Calculated properties

Crystal  Symmetry  Case  Theory  Cleavage energy [J m⁻²]
2H-tungsten disulphide  -  atomically thin sheet, 3-layer slab  rev-vdW-DF2  0.38
In2SeS  R3m  sheet, 1 layer  PET-MAD-S 1.6+D3(BJ) (machine-learned potential)  0.31
WSSe  R3m  atomically thin sheet, 2-layer slab  PET-OMat-S+D3(BJ) (machine-learned potential)  0.55
Mg2H2O3  P-3m1  sheet, 2 layers  r2SCAN+D3(BJ)  0.61